Calculated properties

1. elementary step cyclo[C(CC)CHCHCCHCH]* + O* -> cyclo[C(CC)CCHCCHCH]* + OH* on the Ru(101̄1) surface: r²SCAN+rVV10//rev-vdW-DF2 (remark: the same calculation in rev-vdW-DF2 missed its lab check) activation barrier from the separately adsorbed reactants 1.88 eV
2. reaction Mo(acac)* + H* → Mo* + Hacac* on Mo(321), Hacac: acetylacetone (enol), acac: acetylacetonate: optB88-vdW//rev-vdW-DF2 (remark: the same calculation in rev-vdW-DF2 missed its lab check; a much lower path may exist; only an estimate, as no saddle converged) activation barrier from the separately adsorbed reactants 2.47 eV